Computed values

monoclinic HfO2 [P21/c], Y on Hf's site next to interstitial Li, charge +1, spin 1/2, about C1 symmetry, nucleus: Hf with 7 O at 2.04 to 2.20 Å, 2.1 Å from the atom with the most spin; HSE06 (remark: a lower, rearranged state exists; the isotropic part lacks core polarization); principal ¹⁷⁷Hf hyperfine value (smallest in size): -19.3 MHz; principal ¹⁷⁷Hf hyperfine value (middle in size): -20.7 MHz; principal ¹⁷⁷Hf hyperfine value (largest in size): -22.3 MHz